First-principles data

Calculations on Ba2SrCa (space group F-43m) with PET-MAD-S 1.6 (machine-learned potential) (remark: without LO-TO splitting) yield an ω_max(Γ) of 111 cm^-1.